Computed values

r²SCAN predicts that the Ba<sub>2</sub>Ta<sub>15</sub>O<sub>32</sub>(0001) surface (R-3) (a half-occupied layer of Ta termination above Ba) has a shift of the outer Ta atoms toward the vacuum, relative to the slab midplane of -0.63 Å.